First-principles data

1. Sr2GaAl2Ge (Pmm2), +0.75% biaxial strain in the (100) plane: GGA-PBEsol cell volume per atom 26 Å3/atom
2. Hg$_{7}$S$_{6}$Se (R3m): Stillinger-Weber (force field) (remark: without LO-TO splitting) top zone-centre optical mode 347 cm-1